{"compound": "periodic bulk crystal of MnCl2", "space_group": "R-3m", "system": "etch reaction MnCl2(s) + CH3OH(g) → MnCl(OCH3)(g) + HCl(g)", "method": "HSE06-D3(BJ)//r²SCAN+rVV10", "remark": "only r2SCAN+rVV10 has a lab check's verdict", "energy of the overall reaction per atom removed [eV]": 3.32}
{"compound": "amorphous Si2N2O with 1.7 NH2, 3.4 OH and 3.4 NH per nm²", "system": "band of the antisymmetric Si-N stretch of NH bonded to two Si (mixed with the Si-N stretch of NH2 bonded to Si; 3 modes per cell), 1.2 nm² cell", "method": "GGA-PBEsol", "remark": "one small patch, and a learned potential made the glass", "mean bond length ⟨r⟩ of the stretching bonds [Å]": 1.724}
{"compound": "non-crystalline Ga2O3", "system": "O atom (neighbours Ga at 1.81 Å (which has 4 O), Ga at 1.84 Å (4 O), Ga at 1.95 Å (4 O)), defect-free, quenched sample 7", "method": "r²SCAN", "remark": "not checked against measurements; a learned potential made the glass", "initial-state contribution to the O 1s binding energy shift from the average over O atoms in the defect-free film [eV]": 0.56}
{"compound": "interstitial hydrogen near the interface of an Al2O3 layer on In-terminated InP(001)", "system": "6.1 Å into the InP from interface 2, the lower cation-terminated (001) face of InP against Al2O3, bonded to 1 P at charge +1, bonded to 1 In at charge -1", "method": "TASK", "remark": "one site in one model; a metastable level in HSE06; its depth differs with its charge; the same calculation in HSE06 missed its lab check", "E_t − E_v (0/-1), InP [eV]": 0.87}
{"compound": "amorphous Ga-Zn-O with Ga:Zn = 1:1", "system": "O atom (neighbours Ga at 1.92 Å (which has 4 O), Ga at 1.94 Å (4 O), Ga at 2.02 Å (4 O), Zn at 2.05 Å (4 O); 3.96 Å from the defect) at an O vacancy (charge +2; the missing O was bonded to 2 Ga and 1 Zn; nearest metals Ga at 2.0 Å, Ga at 2.1 Å, Zn at 2.5 Å, Ga at 3.3 Å and Ga at 3.4 Å)", "method": "r²SCAN with half a core hole", "remark": "such values missed their lab check; a learned potential made the glass", "change in oxygen K-edge X-ray absorption onset energy from that of the same atom without the defect [eV]": 0.73, "shift in the center of gravity of the O K-edge absorption relative to the same atom without the defect [eV]": 0.10}
{"compound": "ordered Hf0.5Zr0.5O2", "space_group": "Pc", "system": "complex of interstitial hydrogen and an aluminum-for-zirconium substitution, net spin 1 μB at charge -1 and 0 μB at charge -2, in a metastable form at charge -1", "method": "HISS", "remark": "one charge is never the lowest (negative U); such values missed their lab check", "photoluminescence linewidth at 0 K for recombination of a conduction-band electron with the defect in charge state -1 [eV]": 0.65}
{"compound": "amorphous In-Ga-O with In:Ga = 1:5", "system": "O atom (bonded to 3 Ga at 1.87 to 1.99 Å), defect-free, quenched sample 5", "method": "LAK on r²SCAN geometries", "remark": "such values missed their lab check; a learned potential made the glass", "¹⁷O QCC (C_Q) [MHz]": 4.69}
{"compound": "amorphous oxide with a metal composition of In:Ga:Zn = 5:1:6", "system": "O atom (bonded to 3 In and 1 Zn; 2.54 Å from the defect) at interstitial H (charge -1; as H on metal; nearest metals Zn at 1.7 Å, Zn at 1.9 Å, In at 2.3 Å, Zn at 2.5 Å and Zn at 3.1 Å)", "method": "r²SCAN", "remark": "such values missed their lab check; a learned potential made the glass; usually not the lowest form at this charge; includes a lasting rearrangement of the glass", "¹⁷O QCC (C_Q) [MHz]": -1.81, "quadrupolar asymmetry parameter η_Q": 0.22}
{"compound": "amorphous In-Ga oxide (In:Ga = 3:1)", "system": "O atom (bonded to 4 In; 3.93 Å from the defect) at interstitial H (charge -1; as H on metal; nearest metals In at 1.7 Å, In at 2.0 Å, In at 3.0 Å, In at 3.3 Å and In at 3.4 Å)", "method": "r²SCAN", "remark": "not checked against measurements; a learned potential made the glass; usually not the lowest form at this charge; without the cell's charged background, about 0.2 eV higher per unit of positive charge; with the core hole its sign may differ", "initial-state contribution to the O 1s binding energy shift from the average over O atoms in the defect-free film [eV]": -0.05, "change in the atom's initial-state O 1s binding energy on introducing the defect [eV]": -0.12}
{"compound": "hydroxylated α-cristobalite SiO2(101) (single silanols, 4.9 OH/nm²)", "system": "band of the O-H stretch of hydrogen-bonded OH bonded to Hf (one mode per cell) at the reacting site before the step O-Hf(C5H5)(OH)2* + H2O → O-Hf(OH)3* + CpH (earlier: HfCp(NMe2)3 binds at O-H and loses NMe2 as HNMe2, then H2O replaces the grafted group's NMe2 with OH, releasing HNMe2 (twice)), 1.6 nm² cell", "method": "GGA-PBEsol", "remark": "not checked against measurements; rough, from few k-points", "in-plane IR intensity per cell (x + y) [km/mol]": 1300}
{"compound": "Ru2Al3", "space_group": "I4/mmm", "system": "tin diffusing by the vacancy mechanism, starting from Sn on Ru's site and a vacancy of Ru, whose lowest pair has Sn moved to Al's site, rich limits set by the pure elements or spontaneous vacancies, ignoring other compounds", "method": "optB86b-vdW on r²SCAN geometries", "remark": "the same calculation in r2SCAN missed its lab check; an upper bound; diffusion in real samples may be far faster", "Ru-rich activation energy for diffusion via equilibrium vacancies [eV]": 5.26, "Al-rich activation energy for diffusion via equilibrium vacancies [eV]": 3.59}
{"compound": "H-saturated (2×1) dimer surface of Si(100), one H per dimer atom, after 3.4 nm⁻² of H→F exchange", "system": "one impact of a neutral 25 eV Ar atom, incident along the normal, on a line that passes 1.44 Å from F 1.5 Å above the top and 1.75 Å from Si at the top, slab at 0 K, depths below the host's highest atom, negative above it", "method": "r²SCAN molecular dynamics", "remark": "one trajectory, not a mean", "distance from the projectile to the nearest atom at 39 fs [Å]": 2.06, "distance from the projectile to the nearest atom at 46.4 fs [Å]": 1.83, "distance from the projectile to the nearest atom at 79.4 fs [Å]": 2.14, "distance from the projectile to the nearest atom at 143.9 fs [Å]": 2.61, "distance from the projectile to the nearest atom at 190.4 fs [Å]": 2.74, "distance from the projectile to the nearest atom at 244.4 fs [Å]": 3.43}
{"compound": "gas-phase dissociative ionization e⁻ + SiI(NMe2)2 → SiI(NMe2) + NMe2⁺ (rearranged) + 2 e⁻", "method": "PBE0-D3(BJ)//ωB97X-D3(BJ)", "remark": "not checked against measurements", "E_th (thermochemical, 0 K) [eV]": 7.95}
{"compound": "reaction Cu(CH3C(O)CHC(CH2)O)(acac)* → Cu(acac)* + CH3C(O)CHC(CH2)O* on Al/Cu-terminated η2-CuAl(001) (axes b < c < a)", "system": "acac: acetylacetonate", "method": "rev-vdW-DF2", "Cu-O bond length in the transition state (breaking bond) [Å]": 3.04, "rigid-slab imaginary frequency at the first-order saddle point, given as a positive number [cm-1]": 27, "net QTAIM charge on the adsorbate in the transition state [e]": -2.54, "ΔZPE‡ (forward) [eV]": -0.01}
{"compound": "the reaction Ru(C2H5)Cp(CO)2* → Ru(CH3CH)Cp(CO)2* + H* on Ru(10-15) precovered with 1.8 (Cp) per nm²", "system": "1.69 nm² cell", "method": "rev-vdW-DF2", "remark": "this method missed its lab check on clean surfaces' barriers; the barrier may be far too high, as the path may not begin at the reactant's lowest pose", "barrier height from the adsorbed reactant to the transition state [eV]": 0.40, "transition-state energy relative to the gas-phase reactant [eV]": -2.73}
{"compound": "a shorted capacitor of wurtzite Al0.86B0.14N (0001) between Ru(0001) electrodes", "system": "8 cation planes thick, ordered alloy with zigzag chains of the rarer cation, hcp Ru strained to fit the film, single domain", "method": "PBEsol with a finer k-mesh on r²SCAN+rVV10 geometries", "remark": "the same calculation in HSE06 missed its lab check; an interface reacted", "Φ_n (P pointing away from the interface) [eV]": 2.45, "φ_Bn at the interface where P points from the film into the electrode [eV]": 3.07, "hole barrier height for polarization directed away from the interface [eV]": 2.04, "hole Schottky barrier height with polarization pointing toward the interface [eV]": 1.42}